{"formula": "ordered In0.25Ga0.75Sb", "sg": "R3m, No. 160", "xc": "GGA-PBE", "lowest zone-center optical phonon frequency (negative if imaginary) [cm-1]": 30.13}